First-principles data

formula  case  method  remark  Eth (thermochemical, 0 K) [eV]
gas-phase dissociative ionization e⁻ + Hf(OEt)2 → Hf(OEt) + OEt⁺ (rearranged) + 2 e⁻  -  PBE0-D3(BJ)//ωB97X-D3(BJ)  not checked against measurements  11.37
electron-induced loss of a singly charged chlorine cation from gas-phase CCl2I leaving neutral CClI and 2 free electrons  -  ωB97M-V//ωB97X-D3(BJ)  not checked against measurements  16.02
e + MnF2 → F + MnF+ + 2e (dissociative ionization, gas phase)  -  r2SCAN-D4//ωB97X-D3(BJ)  not checked against measurements  13.67
the gas-phase dissociative electron attachment e⁻ + GeHBr3 → GeBr3 + H⁻  -  ωB97M-V//ωB97X-D3(BJ)  not checked against measurements  2.36
gas-phase dissociative ionization e⁻ + PMe2(OtBu) → PMe2 + OtBu⁺ (rearranged) + 2 e⁻  -  ωB97M-V//ωB97X-D3(BJ)  not checked against measurements  9.53
gas-phase dissociative ionization e⁻ + Ge(NMe2) → Ge + NMe2⁺ + 2 e⁻  -  PBE0-D3(BJ)//ωB97X-D3(BJ)  not checked against measurements; an atom's spin-orbit lowering may be too small; a ground state's spin is unsure; the ion is taken intact, though it has a lower isomer  11.82
Cl⁻ production by DEA to gas-phase YCl3(AsH3) with YCl2(AsH3) as the neutral fragment  -  ωB97M-V//ωB97X-D3(BJ)  not checked against measurements  2.16
gas-phase dissociative ionization e⁻ + Sn(O)Me → SnO + CH3⁺ + 2 e⁻  -  ωB97M-V//ωB97X-D3(BJ)  not checked against measurements  10.37
the gas-phase dissociative ionization e⁻ + Ge2H4 → GeH2GeH + H⁺ + 2 e⁻  parent molecule: digermene  CCSD(T)//ωB97X-D3(BJ)  not checked against measurements  16.59
gas-phase dissociative ionization e⁻ + tBuCOOH → (CH3)3CCO2 + H⁺ + 2 e⁻  parent molecule: pivalic acid  r2SCAN-D4//ωB97X-D3(BJ)  -  17.82
the gas-phase dissociative electron attachment e⁻ + IrCl(PF3) → Ir(PF3)⁻ + Cl  -  PBE0-D3(BJ)//ωB97X-D3(BJ)  not checked against measurements; includes a large, rough spin-orbit shift; a ground state's spin is unsure  2.32
the gas-phase dissociative electron attachment e⁻ + Al(GeH3)Cl2 → AlCl2 + GeH3⁻  -  PBE0-D3(BJ)//ωB97X-D3(BJ)  not checked against measurements  1.30
gas-phase dissociative electron attachment e⁻ + BH3(SMe2) → BH2(SMe2) + H⁻  -  CCSD(T)//ωB97X-D3(BJ)  not checked against measurements  3.31
the gas-phase dissociative ionization e⁻ + SiH(NHtBu)2 → SiH(NHtBu) + NHtBu⁺ (rearranged) + 2 e⁻  -  ωB97M-V//ωB97X-D3(BJ)  not checked against measurements  7.27
gas-phase dissociative electron attachment e⁻ + ZnH(NMe2) → ZnH + NMe2⁻  -  PBE0-D3(BJ)//ωB97X-D3(BJ)  not checked against measurements  2.40
gas-phase dipolar dissociation e⁻ + HfF4(AsH3) → HfF4⁻ + AsH3⁺ + e⁻  -  r2SCAN-D4//ωB97X-D3(BJ)  not checked against measurements  9.59